| Crystal | Space group | System | Theory | Remark | Density of electronic states g(E) within roughly 0.4 eV on either side of the Fermi level [states/eV per atom] |
|---|---|---|---|---|---|
| HfSiO | P4/nmm | N substituting for O, 1 in 8 | GGA-PBEsol | - | 0.152 |
| tetragonal Fe2SrAs2 | I4/mmm | - | LAK | doubtful | 0.683 |
| tetragonal Au4Ti | I4/m | - | GGA-PBE | doubtful | 0.477 |
| trigonal Mo3TiCN3 | P3m1 | B replacing N (site 2 of 6), x_B = 16.7% | TPSS | - | 0.470 |
| VNbC2 | R-3m | - | GGA-PBE | - | 0.466 |
| cubic Pt | Fm-3m | substitutional Ag, site fraction 1/27 | GGA-PBEsol | - | 1.444 |
| hexagonal MoN | P63/mmc | neutral N vacancy, 32-atom simulation cell | GGA-PBEsol | doubtful: the average over energy may be far from the value at the Fermi level itself, and can even change the other way | 0.419 |
| Mo3ReTe8 | Pmm2 | - | SCAN | - | 0.210 |